Calculated properties

compound, symmetry, case, method, work function [eV]
Ge2Pt, "Pnnm, #58", (110) slab, DFT (r2SCAN), 4.44
C2TiW, "R-3m, #166", (10-17) slab, DFT-PBEsol, 4.25